Simulation summary

Within HISS, an O vacancy in amorphous InGaZnO4 of low density (5.24 g/cm³) (168-atom sample no. 6, Fermi level at the conduction band minimum, against ½O2) (remark: a learned potential made the glass; not checked against measurements; corrected for the glass's own relaxation) is found to have a combined formation (lowest) and long-range migration energy, E_f + E_b, in the +2 charge state of 5.52 eV.